free-standing defect-free h-BN monolayer with one Au adatom, at 4% biaxial tensile strain by RPBE on r2SCAN+rVV10 geometries (remark: not checked against measurements) => barrier to cross the sheet from its landing position 7.38 eV
one ruthenium atom on free-standing monolayer 1H-WS₂ with oxygen in place of one sulfur of the upper face by r2SCAN+rVV10 (remark: not checked against measurements; assumes that the spin changes freely) => out-of-plane diffusion barrier across the sheet from the top side, from the landing site 3.47 eV, penetration barrier from below, relative to the landing site 3.83 eV